First-principles data

crystal	space group	case	theory	remark	result
BaAgI3(001)	C2/m	t_film = 5.1 Å	HSE06	-	E_surf 0.08 J/m2
TiMo3	Cmmm	neutral Ti-site vacancy (V_Ti), 36-atom simulation cell, Mo-rich chemical potentials	HSE06	doubtful: it includes the strain energy of another functional's geometry	ΔE_f 3.04 eV
L12 CrCo3	Pm-3m	-	PBEsol	doubtful	mean density of states in a window of roughly ±0.4 eV centred on E_F 1.237 states/eV per atom; spin polarisation of the electronic states near the Fermi level -32.09 %; shear modulus (VRH average) 166.5 GPa; E_Hill 389.4 GPa; elastic stiffness c11 343.7 GPa; elastic stiffness c12 122.6 GPa
ScBiO3(100)	Pnma	t_film = 8.8 Å	r2SCAN+D3(BJ)	-	ionization potential 5.69 eV
LuSbO4	P4/nbm	-	TASK	-	average electron effective mass 0.44 mₑ
Y3Cu4Si2(110)	C2/m	t_film = 7.6 Å	PET-OMAD-S (machine-learned potential)	-	E_surf 1.53 J/m2
MnFe3CoNi(110)	P4mm	t_film = 3.5 Å	PBEsol	doubtful: the run may have ended in a false, metastable or unconverged electronic or spin state	E_surf 2.95 J/m2
SrAgVTe3	P21/m	-	PBEsol	-	volume per atom 26.0 Å3/atom
orthorhombic perovskite scandium aluminate	-	Al-site Ta (Ta_Al), 1/8 substitution	HSE06	-	substitutional energy 4.37 eV
Cs3Ag3P2	R-3m	neutral P-site vacancy (V_P), 32-atom supercell, elemental reference states	HSE06	doubtful: it includes the strain energy of another functional's geometry	ΔE_f 2.80 eV
V5Au	Cmmm	neutral Au-site vacancy (v_Au), 24 atoms/cell	r²SCAN	-	mean outward relaxation of the nearest neighbours around the defect -0.075 angstrom; maximum host-atom displacement 0.209 angstrom
HfTi2SnS8	P3m1	S-site P (P_S) (site 6 of 8), 1/24 substitution	rVV10	doubtful	substitutional energy 2.11 eV
ordered Sn1.5Si1.5N4	Imm2	-	SevenNet-l3i5+D3(BJ) (machine-learned potential)	-	bulk modulus K 236 GPa
NaCaLuH6	P-6	neutral antisite Lu on the Na sublattice (Lu_Na), 54 atoms/cell	PBEsol	-	theoretical largest energy gap near the Fermi level 2.948 eV; theoretical HOMO-LUMO gap 0.000 eV
Zn8S3Se4Te	P3m1	-	AK13	-	theoretical largest energy gap near the Fermi level 1.690 eV; theoretical HOMO-LUMO gap 1.690 eV
Y2RhGa3(10-10)	P63/mmc	t_film = 4.7 Å	r²SCAN	-	workfunction 2.98 eV